Calculated properties

According to r2SCAN-L, a 2D sheet of CdSn2O2Br2 (space group C2/m, #12) (3 layers) has a valence band maximum below the vacuum level of 5.80 eV.
At the HSE06+D3 level, a 2D sheet of HgHI (space group P1, #1) (1 layer) shows a valence band maximum below the vacuum level of 6.60 eV.
According to DFT-LDA, the (100) surface plane of magnesium lead sulfide (MgPb2S3) (space group Immm, #71) (7.9 Å film) has a valence band maximum below the vacuum level of 4.94 eV.
According to r²SCAN, the (10-10) surface of MgAgCl3 (space group P-31m) (11.4 Å film) has a valence band maximum below the vacuum level of 7.46 eV.
According to GAM, a 2D sheet of VPt3S3Se5 (space group Cm, #8) (1 layer) (remark: doubtful) has a valence band maximum below the vacuum level of 5.22 eV.
According to r²SCAN, the (110) surface plane of zirconium lead oxide (ZrPbO4) (space group I4_1/a, #88) (5.5 Å film) has a valence band maximum below the vacuum level of 6.11 eV.
At the r2SCAN-L level, the (11-20) surface plane of lithium calcium gallium fluoride (LiCaGaF6) (space group P312, #149) (5.1 Å film) shows a valence band maximum below the vacuum level of 8.29 eV.
At the r2SCAN+D4 level, the (001) surface plane of Ca2LaSbO6 (space group P2_1/c, #14) (8.2 Å film) (remark: doubtful: the cells may differ in a second way, such as a distortion that only some of them made, so their differences needn't come from the stated change) shows a valence band maximum below the vacuum level of 4.88 eV.
At the HSE level, the (110) surface plane of Fr2TeS2 (space group Cmc2_1, #36) (12.8 Å film) shows a valence band maximum below the vacuum level of 4.02 eV.
At the optB88-vdW level, a sheet of HfZrS2Te2 shows a valence band maximum below the vacuum level of 5.11 eV.
According to r2SCAN+D3(BJ)-ATM, the (11-20) surface plane of Y3ScC2Se2 (space group P3m1, #156) (7.3 Å film) has a valence band maximum below the vacuum level of 3.75 eV.
According to rVV10, a 2D sheet of indium telluride (In2Te3) (space group C2/m, #12) (1 layer) has a valence band maximum below the vacuum level of 4.99 eV.
At the BEEF-vdW level, the (100) surface plane of magnesium cadmium selenide (MgCd4Se5) (space group I-4, #82) (19.1 Å film) shows a valence band maximum below the vacuum level of 5.78 eV.
At the HSE level, a film with its surfaces parallel to the (110) planes of strontium titanium fluoride (SrTiF6) (about 9 Å thick (on the ordered crystal's own axes)) shows a valence band maximum below the vacuum level of 9.54 eV.
According to r²SCAN, the (010) surface plane of Cd4ZnS3Se2 (space group Cm, #8) (8.2 Å film) has a valence band maximum below the vacuum level of 6.15 eV.
According to DFT-LDA, the (11-20) surface of Cd4ZnSe5 (space group R3m) (6.3 Å film) has a valence band maximum below the vacuum level of 5.77 eV.
At the HISS level, the (100) surface of Ti3Pt2NiSi3 (space group Imm2) (8.1 Å film) shows a valence band maximum below the vacuum level of 4.35 eV.
At the r²SCAN level, the (10-10) surface plane of rubidium gold chloride (Rb2AuCl) (space group R-3m, #166) (6.8 Å film) shows a valence band maximum below the vacuum level of 4.34 eV.
According to r²SCAN, the (010) surface plane of CdSiN2 (space group Pna2_1, #33) (10.0 Å film) has a valence band maximum below the vacuum level of 5.74 eV.
At the HSE level, the (110) surface plane of Tl2RuCl2Br4 (space group C2/m, #12) (11.3 Å film) shows a valence band maximum below the vacuum level of 6.77 eV.
According to HSE, the (10-10) surface plane of Ge2Si (space group P-3m1, #164) (3.4 Å film, hydrogen-capped) has a valence band maximum below the vacuum level of 5.52 eV.
According to HSE, the (100) surface plane of silver cadmium aluminum sulfide (AgCd2AlS4) (space group I-42m, #121) (14.3 Å film) has a valence band maximum below the vacuum level of 6.98 eV.
At the N12-SX level, the (110) surface of CdPo (space group F-43m) (14.2 Å film) shows a valence band maximum below the vacuum level of 4.99 eV.
At the GGA-PBEsol level, the (11-20) surface plane of TlAsTe2 (space group R3m, #160) (6.2 Å film) shows a valence band maximum below the vacuum level of 4.63 eV.
According to GGA-PBEsol, the (100) surface plane of magnesium lead selenide (MgPbSe2) (space group C2/m, #12) (16.2 Å film) has a valence band maximum below the vacuum level of 4.34 eV.
According to HSE03, the (010) surface plane of cesium chloride (CsCl2) (space group C2/m, #12) (4.7 Å film) has a valence band maximum below the vacuum level of 6.71 eV.
At the DFT-LDA level, the (110) surface plane of CsTiSeS2 (space group P-1, #2) (13.7 Å film) shows a valence band maximum below the vacuum level of 4.27 eV.
According to GGA-PBEsol, the (010) surface plane of Ag2HgSiSeTe3 (space group Cm, #8) (8.8 Å film) has a valence band maximum below the vacuum level of 5.33 eV.
According to AM05, the (100) surface plane of LiMgCl2Br (space group P2_1/m, #11) (12.5 Å film) has a valence band maximum below the vacuum level of 7.10 eV.
According to r²SCAN, a 2D sheet of Hf3S3Se2Te has a valence band maximum below the vacuum level of 5.76 eV.
According to r²SCAN, the (100) surface plane of potassium nickel oxide (K3NiO2) (space group P4_2/mnm, #136) (12.0 Å film) has a valence band maximum below the vacuum level of 1.95 eV.
According to HISS, the Te(Se) defect (site 2 of 5) in a sheet of tungsten molybdenum selenide (W2Mo3Se10) (1 in 20) (remark: doubtful) has a valence band maximum below the vacuum level of 5.66 eV.